Y2IrNi (space group Fm-3m) by DFT (r2SCAN) => density of states within about 0.4 eV of the Fermi level 0.527 states/eV per atom
VW3N4 (space group Pmm2), neutral C interstitial defect, pure-element reservoirs, 32-atom supercell by DFT (r2SCAN) (remark: doubtful) => formation energy 3.67 eV
InGa3N2As2 (space group P3m1), neutral As vacancy (next to 1 Ga and 3 In), 32-atom cell, from the pure elements by r²SCAN+D4 (remark: doubtful: it includes the strain energy of another functional's geometry) => formation energy -0.27 eV
Ba6Mg5Ag(010) surface (space group Cmmm), t_film = 9.0 Å by N12 => computed band gap 0.00 eV
TaMo3S4Se4, P replacing S (site 2 of 4) in a sheet, 1/12 substitution by hybrid DFT (HSE06) => density of states within about 0.4 eV of the Fermi level 0.192 states/eV per atom
MgLaZn (space group P-62m), (10-10) surface, 6.4 Å film by DFT (r2SCAN) => surface energy 1.03 J/m2
AgCu15Al4 (space group P4/mmm) by WC => density of states within about 0.4 eV of the Fermi level 0.316 states/eV per atom
NiAs-type TiS, Sn replacing Ti, 1/18 substitution by optB88-vdW (remark: doubtful: it includes the strain energy of another functional's geometry) => substitution energy 4.68 eV
R-phase BiFeO3, Be replacing Bi, 1/8 substitution by PBEsol+SOC => net spin moment of the cell 0.997 μB, largest spin moment on one atom 3.622 μB, largest orbital moment on one atom, in size 0.026 μB
In2Ga3P5 (space group I-4m2), (100) surface, 7.9 Å film by optB88-vdW => ionization potential 5.43 eV
K2TeI4 (space group I4/mmm) by DFT (PBEsol) => formation energy -1.04 eV/atom
BaPd4B (space group Pnma), Au replacing Pd (11-fold site), 1/16 substitution by DFT (r2SCAN) => lattice constant a 6.152 Å, lattice constant b 5.657 Å, lattice constant c 12.11 Å, mean distance from the doped site to its nearest neighbour 2.344 Å, change in volume per atom 0.884 %
ScZrBi, (001) thin film, thickness: approx. 8 Å, indexing: ordered cell, substitution: Lu for outermost Sc by hybrid DFT (HSE06) => work function 2.50 eV
HfTiMnRh (space group P4mm), neutral Rh-on-Hf antisite, pure-element reservoirs, 32-atom supercell by hybrid DFT (HSE06) (remark: doubtful: it includes the strain energy of another functional's geometry) => formation energy 1.79 eV
Zr4PdAu (space group P4/mmm), neutral Au-on-Zr antisite (14-fold site), 24-atom cell by DFT (r2SCAN) => mean outward shift of the defect site's first shell of neighbours -0.007 Å, largest shift of a host atom 0.206 Å
SrLaPt2As2(11-20) surface (space group P-3m1), t_film = 8.6 Å by BEEF-vdW => density of states within about 0.2 eV of the Fermi level 0.825 states/eV per atom